Calculations on rock-salt YAs (Fm-3m) with RPBE + Boltzmann transport with electron-phonon scattering (remark: the same calculation in r2SCAN missed its lab check) yield a phonon-limited electrical resistivity at 295 K of 30.7 micro-ohm cm and a carrier mean free path of the electrons at 295 K, as the ρλ product over the electron-phonon resistivity of 24.4 nm.
With HSE06 on r2SCAN geometries, we obtain for a Zn atom (bonded to 4 O; 3.78 Å from the defect) at an O vacancy (charge 0; the missing O was bonded to 1 In, 1 Ga and 2 Zn; nearest metals In at 1.5 Å, Ga at 1.8 Å, Zn at 1.8 Å, Zn at 2.8 Å and Ga at 3.7 Å) in amorphous In-Ga-Zn-O (In:Ga:Zn = 2:1:1) (remark: such values missed their lab check; a learned potential made the glass) an electric quadrupole interaction constant C_Q(⁶⁷Zn) of 12.3 MHz.
With r2SCAN ΔSCF on r2SCAN+rVV10 geometries, we obtain for a surface Ga atom (bonded to 4 O, and to N of the adsorbate; 0.9 Å below the adsorbate-free surface's top heavy atom) beside intact adsorbed SiH(NMe2)3 on amorphous InGaZnO4 with 6.9 OH per nm² (coverage 0.86 per nm²) (remark: its lab check passed, but had no case like this; one small patch, and a learned potential made the glass; the surface is metastable, as it has a lower form; at best metastable, as a reacted form is lower) an EB(Ga 2p3/2) − EB(substrate Ga 2p3/2) of 0.18 eV, an initial-state contribution to the substrate-referenced gallium 2p3/2 binding-energy shift of -0.08 eV and a core-hole screening contribution to the Ga 2p3/2 BE shift relative to the substrate signal of 0.26 eV.
Calculations on a B atom (bonded to 3 Cl, and to O of the surface) of intact adsorbed BCl3 on TiN(111), with a full layer of O in the places of the next N, and H on one O in three (coverage 1.08 per nm²) with PBEsol ΔSCF on r2SCAN+rVV10 geometries (remark: its lab check passed, but had no case like this; an idealized termination) yield a B 1s core-electron binding energy (CEBE) from EF on a scale anchored to one measured line of 193.05 eV.
With r2SCAN+rVV10, we obtain for HF adsorbed on bare NiSi(010), in the setting Pnma, whose b is the shortest axis (coverage 0.89 per nm², reacted: split into F (on Si) and H (on Si), 1 F-H bond opened) (remark: not checked against measurements; the thin slab distorts; the surface is metastable, as it has a lower form; other products may be lower) a reactive adsorption energy relative to the gas-phase molecule (negative = exothermic) of -2.55 eV.
With r2SCAN ΔSCF on r2SCAN+rVV10 geometries, we obtain for a Mo atom (bonded to 6 C) of intact adsorbed Mo(CO)6 on clean (100) facet of the cubic polymorph of TaN (distorted structure) (coverage 0.65 per nm²) (remark: not checked against measurements; the thin slab distorts; the surface is metastable, as it has a lower form; the slab is probably too thin, so it may be 0.4 eV off; less sure for a transition metal in a compound) a Mo 3d5/2 chemical shift ΔEB referenced to Mo with 6 C neighbours in hexacarbonylmolybdenum vapour after adding the work function of the surface without the adsorbate of -3.44 eV, an initial-state part of the Mo 3d5/2 shift (relative to Mo bonded to 6 C in gaseous hexacarbonylmolybdenum, after adding the adsorbate-free surface's work function) of -1.04 eV and a final-state (screening) part of the Mo 3d5/2 shift (relative to Mo bonded to 6 C in gaseous hexacarbonylmolybdenum, after adding the adsorbate-free surface's work function) of -2.40 eV.
Calculations on an In atom (bonded to 5 O; 3.74 Å from the defect) at an O vacancy holding two H (charge +2; as one H on metal and a hydroxyl; the missing O was bonded to 2 In and 1 Ga; nearest metals In at 2.1 Å, In at 2.4 Å, Ga at 2.4 Å, Ga at 3.2 Å and Zn at 3.5 Å) in amorphous In-Ga-Zn-O (In:Ga:Zn = 3:1:2) with HSE06 on r2SCAN geometries (remark: such values missed their lab check, which had only other elements; a learned potential made the glass) yield a nuclear quadrupole interaction constant C_Q(¹¹⁵In) of -390 MHz.
With r2SCAN ΔSCF on r2SCAN+rVV10 geometries, we obtain for a surface Hf atom (bonded to 5 O, and to F of the adsorbate; 1.0 Å below the adsorbate-free surface's top heavy atom) beside the adsorbed product of the step MoF6 → MoF5* + F* on clean (-111)-oriented monoclinic HfO2 surface (coverage 0.76 per nm²) (remark: its lab check passed, but had no case like this; the product may have lower forms; less sure for a transition metal in a compound) an EB(Hf 4f7/2) − EB(substrate Hf 4f7/2) of 0.55 eV, an initial-state contribution to the substrate-referenced hafnium 4f7/2 binding-energy shift of 0.37 eV and a core-hole screening contribution to the Hf 4f7/2 BE shift relative to the substrate signal of 0.18 eV.
Calculations on the gas-phase dissociative ionization e⁻ + B(allyl)Me2 → B(allyl)Me⁺ + CH3 + 2 e⁻ with CCSD(T)//ωB97X-D3(BJ) (remark: not checked against measurements) yield a thermochemical threshold at 0 K of 10.45 eV.
With transition-state theory on HSE06-D3(BJ)//r2SCAN+rVV10, we obtain for MoCl5 adsorbed on a full inhibitor layer of CF3C2H4SH (bound by CF3C2H4SH + OH* → C3H4SF3* + H2O; 2.7 per nm²) on OH-terminated amorphous Al2O3 (7.2 OH nm⁻²) (1.11 nm² cell, gas at 10 Pa) (remark: not checked against measurements; one patch of a glass that a learned potential made; the slab has a lower form; with estimated vibrations) a log10(θ) at adsorption-desorption equilibrium for the intact molecule, 400 °C, reactions ignored of -1.5.
Calculations on wurtzite AlN with Zn on 16.7% of the cation sites and V on 8.33% of the cation sites (stress-free, one quasi-random Al36Zn8V4N48 cell, uniform polarization reversal through the layered hexagonal structure) with r2SCAN+rVV10 yield a cell volume per cation at the saddle point of 20.06 Å³ and a ratio of lattice constants c/a at the transition state of 1.276.
With DD-RSH-CAM, we obtain for rhodium incorporated on the silicon sublattice (RhSi) in α-Si3N4 (on the 6c site with 4 N neighbours at a mean 1.74 Å) (remark: this charge state isn't settled) a nearest-neighbour Rh–N distance, charge state +1 of 1.80 Å, a magnitude of the Rh displacement from its lattice site for defect charge +1 of 0.32 Å, a nearest-neighbour Rh–N distance, charge state 0 of 1.84 Å, a magnitude of the Rh displacement from its lattice site for defect charge 0 of 0.33 Å, a nearest-neighbour Rh–N distance, charge state -1 of 1.91 Å and a magnitude of the Rh displacement from its lattice site for defect charge -1 of 0.31 Å.